Simulation summary

* Ni₂RuPt₄Ag₂ (space group No. 164), (0001)-oriented surface, slab: large: RPBE ΔE_O (RPBE) 2.45 eV, RPBE-calculated adsorption energy E_ads for OOH 4.38 eV, RPBE adsorption energy of O relative to that of OOH -1.93 eV
* CdGaAlGeP₄ (space group No. 82): DFT (r2SCAN) shear modulus μ 46 GPa, tensile modulus 117 GPa
* Ga3Te2S (space group C2/m): optB86b-vdW cell volume per atom 28 Å^3/atom
* Ca₁₅Eu(O₂)₁₆ (space group No. 8): DFT (r2SCAN) ΔHf -2.1 eV atom⁻¹
* Cs2PtGe3 (space group P-62m): r²SCAN+rVV10 magnetization M 0.0 μ_B/atom
* Zr₉N₁₁ (space group No. 10), compare: mixture: LDA against the same mixture relaxed again LDA decomposition energy (compound minus competing-phase mixture) 102 meV/atom
* Ba₃Y₂Si₃O₁₂ (space group No. 230): DFT (r2SCAN) ΔHf -3.3 eV atom⁻¹
* HfGa (space group No. 63), (111)-oriented surface: DFT (r2SCAN) surface energy σ 1.7 J/m2
* BaCuAl₃N₄ (space group No. 2), (100)-oriented surface: HSE06, as a correction to r²SCAN electron affinity χ calculated with HSE06 -0.54 eV, HSE06 ionization potential of the most stable surface 2.33 eV
* Ti₈CN₂ (space group No. 12), (100)-oriented surface: DFT (r2SCAN) electron work function 3.7 eV
* Sc2IF5 (space group P4/mmm): DD-RSH-CAM with spin-orbit coupling calculated Eg^dir − Eg (DD-RSH-CAM) 0.00 eV
* Cs₂Cu₆P₅ (space group No. 139): DFT (r2SCAN) magnetization M 0.0 μ_B/atom
* tetraphosphorus hexaoxide (space group No. 11): hybrid DFT (HSE06) calculated min. direct gap 4.88 eV
* LiMgGeS₃ (space group No. 162): hybrid DFT (HSE06) calculated min. direct gap 3.27 eV, calculated band gap with SOC 3.20 eV [experiment: LiMgGeS3 (phase not stated): band gap = 3.18 eV]
* Cs₃CaSn₂Br₉ (space group No. 165): r²SCAN+rVV10 ΔHf -1.6 eV atom⁻¹
* ZnBe₃Te₄ (space group No. 160): DFT (r2SCAN) ion-clamped dielectric constant (r²SCAN) 7.11
* Bi₁₂HfO₂₀ (space group No. 1): hybrid DFT (HSE06) calculated band gap Eg 3.5 eV
* Co₁₁Ga (space group No. 123): DFT (r2SCAN) ΔHf 0.0 eV atom⁻¹
* Sc₇PtSb₃Te₃ (space group No. 146): DFT (r2SCAN) magnetization M 0.1 μ_B/atom
* Ag₈BeV₇F₄₈ (space group No. 12): DFT (r2SCAN) (remark: the magnetic order is undecided) magnetization M 0.0 μ_B/atom
* LuScAs₂ (space group No. 186): DFT (r2SCAN) bulk modulus B0 88 GPa
* Mn₂Fe₃GeSi₂ (space group No. 63), (010)-oriented surface: DFT (r2SCAN) electron work function 4.7 eV
* SnV(BO₃)₂ (space group No. 148): DFT (r2SCAN) cell volume per atom 10 Å^3/atom
* PaGe (space group Fm-3m): DFT (r2SCAN) ΔHf -0.5 eV atom⁻¹